Q: What does one-shot HSE06 on r²SCAN+rVV10 orbitals and geometries give for an M-phase (P21/c) Hf₀.₅Zr₀.₅O₂ (1̄01) film with 5 layers of metal ions and vacuum on both sides (Hf and Zr ordered on alternating planes, unpassivated) (remark: not checked against measurements)?
A: The surface energy per unit area (mean of both faces) is 1.4 J m-2 and the energy measured from that of the bulk P21/c monoclinic structure is 616.1 meV per cation.